LDA on r2SCAN+rVV10 geometries gives a (0001) slab in vacuum with 4 cation layers cleaved from bulk wurtzite GaN (space group P6_3mc) (2×2 cell, with 3 × (F⁻ added on the positive face and H⁺ added on the negative face) per 35 Å² cell) (remark: not checked against measurements) a surface energy σ (mean of both faces, relative to the crystal and free HF at 0 K) of 0.13 J/m2 and a relative energy (bulk P63mc wurtzite plus free HF at 0 K set to zero) of 34.5 meV per cation.
RPBE//rev-vdW-DF2 gives a Pd2Si(10-10) slab in P-62m (outer planes as cut: Pd2Si/Pd/Si/Pd at depths of 0.0/1.5/1.9/2.2 Å) (remark: not checked against measurements) a surface energy σ of 1.16 J/m2.
r2SCAN+rVV10 gives an unsupported (100) nanosheet comprising 6 cationic layers of m-HfO2 (P21/c) (2×1 cell, bare) (remark: not checked against measurements) a surface energy σ (mean of both faces) of 2.20 J/m2, an energy difference E − Em (m: bulk monoclinic P21/c phase) of 623.0 meV per cation and a magnitude of the vacuum potential step across the slab of 0.00 eV.
LDA on r2SCAN+rVV10 geometries gives a free-standing (001) film of 2 cation layers cut from polar orthorhombic (Pca21) Hf0.5Zr0.5O2 (polar axis c, Hf and Zr in alternate planes, with 1 × (F⁻ added on the positive face and O replaced by F on the negative face) per 26 Å² cell) (remark: not checked against measurements; it may have no barrier to the lower form; only metastable) a surface energy σ (mean of both faces, relative to the crystal and free HF and H2O at 0 K) of 1.05 J/m2, a relative energy ΔE with the bulk m-phase (P21/c) and isolated HF and H2O at 0 K as reference states of 909.3 meV per cation and a difference in vacuum energy level, positively poled face minus negatively poled face of 0.03 eV.